## BiSr3N(11-20) (space group P63/mmc)
r2SCAN meta-GGA results
surface energy per unit area: 0.7 J/m2

## ZrLa2O5 (space group Pnma)
HSE06 hybrid DFT results
computed minimum direct band gap: 5.21 eV